crystal & system & theory & remark & result \\
\hline
Si0.5Ge0.5(100) (2×1) reconstruction with one F on each atom of the dimers & etch step F(g) → F (on its neighbour Ge), with none of the surface's bonds parted (the first reaction of F• near the Ge-Ge back bond of (*Ge)(*Si)GeF2; once the site has reacted with 1 F2), near the site: one Ge atom starts bonded to Si at 2.37, Ge at 2.43, Ge at 2.44, Ge at 2.45 Å, 1.22 nm² cell & r2SCAN+rVV10 & not checked against measurements; its electronic state is in doubt; one random arrangement of the alloy & ΔE from the separated reactants to the product -2.72 eV \\
unpassivated In0.5Ga0.5As(110) surface & etch step *InF2 + HF(g) → *InF2-F + H (on 1 As), where F is shared with Ga (HF splitting its H-F bond; once the site has reacted with 2 HF), A = 1.46 nm² per surface cell & r2SCAN+rVV10 & not checked against measurements; the alloy is an ordered stand-in & ΔE from the separated reactants to the product -0.80 eV \\
reaction Hf(NH3)CpCl2* → Hf(NH2)CpCl2* + H* on Hf/N-terminated HfN(100) & - & rev-vdW-DF2 & this method puts whole depositions too far uphill & energy change of the surface reaction, each species adsorbed on its own -1.75 eV \\
GeS2 in non-crystalline form & reaction Ge-S + NH3 → Ge-NH2 + H-S of one molecule with one Ge-S bond, one representative site, d(Ge–S) = 2.22 Å, ∠Ge–S–Ge = 100°, attacked Ge bound to 4 S, leaving S to 2 Ge & r2SCAN on r2SCAN+rVV10 geometries & the same calculation in r2SCAN+rVV10 missed its lab check on reaction energies; a learned potential made the glass; other bonds change too & overall reaction energy from the free gas molecule and guest-free glass to the product (negative if downhill) 1.04 eV \\
otherwise adsorbate-free GaAs(110) surface & reaction C2H5* + H* → C2H6(g) (recombinative desorption) at two top atoms that face each other across a trough (Ga-C2H5 and As-H), lateral cell area of 1.35 nm² & HSE06-D3(BJ)//r2SCAN+rVV10 & not checked against measurements & energy of reaction to the separated products -0.51 eV; reaction energy, final state = products on the surface before desorption -0.83 eV; energy of desorption of the gaseous product 0.32 eV \\
reaction Al(N(CH3)2)(EtCp)* → Al(EtCp)* + N(CH3)2* on Al-terminated NiAl(100) & - & r2SCAN+rVV10//rev-vdW-DF2 & this method puts whole depositions too far uphill; an adsorbate's ring lies on the surface, and has nearly left its metal & energy change of the surface reaction, each species adsorbed on its own 0.26 eV \\
the reaction SiH2I2* → SiHI2* + H* on Si-terminated NbSi2(10-12) precovered with 13.7 Si per nm² & 1.53 nm² cell & optB88-vdW//rev-vdW-DF2 & not checked against measurements; the layer has a lower arrangement that the search missed & energy change of the surface reaction, each species adsorbed on its own -0.93 eV \\
the reaction Si2H6* → 2 SiH3* on Ni/Si-terminated NiSi(111) precovered with 1.9 acac per nm² & 1.54 nm² cell, acac: acetylacetonate & optB88-vdW//rev-vdW-DF2 & not checked against measurements & energy change of the surface reaction, each species adsorbed on its own -1.11 eV \\